Simulation summary

r2SCAN meta-GGA run on La4Pt4Bi3Sb in Imm2, orthorhombic finished: volume = 26 Å³/atom
r2SCAN meta-GGA run on Sr3CuAg2As3 in R32, rhombohedral, -1% isotropic strain within the (10-10) plane finished: volume = 24 Å³/atom
r2SCAN meta-GGA run on TiW2NbC2 in Pm, monoclinic, same cell size and shape as TiTa2NbC2 finished: density of states within about 0.2 eV of the Fermi level = 0.379 states/eV per atom, Drude plasma energy (mean over directions) = 3.823 eV, resistivity times mean free path, ρλ (mean over directions) = 16.73 10⁻¹⁶ Ω m²
DFT (PBEsol) run on In2Al2GaP4As in Imm2, orthorhombic finished: volume = 23 Å³/atom
r2SCAN meta-GGA run on Ta2WO8 in Cm, monoclinic, +2.25% (001) biaxial strain, out-of-plane dimension fixed (remark: without LO-TO splitting) finished: highest zone-center phonon = 907 cm-1
optPBE-vdW run on In4BiN3 in P-43m, cubic finished: theoretical band gap = 0.0 eV
r2SCAN+rVV10 run on BiPTe2IBr in Pm (remark: doubtful: it includes the strain energy of another functional's geometry) finished: energy of mixing from BiPTe2I2 and BiPTe2Br2 in the Pm structure = 3.711 meV/atom
HSEsol run on ZrNbRe2 in P4/mmm, tetragonal, strained +2.25% in shear between [100] and [001] (remark: without LO-TO splitting) finished: highest zone-center phonon = 299 cm-1
MGGAC run on NaLi2Ag3C6 in R32, rhombohedral finished: hole mass (harmonic mean over directions) = 1.356 m_e
DFT (PBEsol) run on ScZrTe in P4/nmm, tetragonal finished: resistivity at 300 K = 30 μΩ cm
r2SCAN meta-GGA run on Na2PbI4 in Cmmm, -2.4% biaxial strain in the (001) plane finished: static dielectric constant = 10
DFT (PBEsol) run on Ag2CuTaTe4 in P-42m, tetragonal, pressurized to 6 GPa finished: volume = 25 Å³/atom
N12 run on Rb2KTlBr4 in P2/m, monoclinic finished: bulk modulus = 14 GPa
sX-LDA run on LuInSi2O7 in C2 finished: theoretical band gap = 5.2 eV
PET-OMat-S+D3(BJ) (machine-learned potential) run on Li2AcAlSe3S in Cm, monoclinic finished: formation energy = -1.5 eV/atom
DFT (PBEsol) run on BaLaAu2Sn2 in P-3m1, trigonal, uniaxially strained by +1% along [0001] finished: theoretical band gap = 0.0 eV
PET-OMat-S+D3(BJ) (machine-learned potential) run on AlBr2I in P-1, at 2 GPa (remark: without LO-TO splitting) finished: highest zone-center phonon = 453 cm-1
HSE06 hybrid DFT run on Ti4InO2S in P-6m2, hexagonal, same cell size and shape as Ti4InN2S finished: density of states within about 0.2 eV of the Fermi level = 0.552 states/eV per atom
HSE06+D3(BJ) run on ZrTiV2S8 in C2/m finished: magnetic moment = 0.2 μB/atom
HSE06 hybrid DFT run on NaInH4 in Cmcm, orthorhombic finished: theoretical band gap = 5.2 eV
r2SCAN meta-GGA run on Sr6ZrO8 in Fm-3m, cubic, uniaxially strained by +3% along [111] finished: lattice constant a = 10.20 Å, density = 4.663 g/cm³, mean distance to the nearest neighbour = 2.360 Å, shortest distance from Sr to its first shell of neighbours = 2.540 Å, longest distance from Sr to its first shell of neighbours = 2.601 Å, mean transverse strain = -0.679 %
B3LYP+SOC run on Na2CdI4 in I-42m, tetragonal finished: theoretical band gap = 4.1 eV
AM05 run on Ba2Ca2SbTe2Cl in I4/mmm, tetragonal finished: electron effective mass = 0.36 m_e
HSE06 hybrid DFT run on Li2BaCaSbAs in C2/m, monoclinic finished: mean distance from As to its 3 nearest neighbours = 2.671 Å, mean distance from Sb to its 3 nearest neighbours = 2.785 Å